Within rigid-ion Morse (force field), BaSr2NiO4 (C2/c) (at 2.5 GPa) is found to have a volume of 16 Å³ per atom.

Within MS2, K4SSe (P4/mmm) is found to have a volume of 35 Å³ per atom.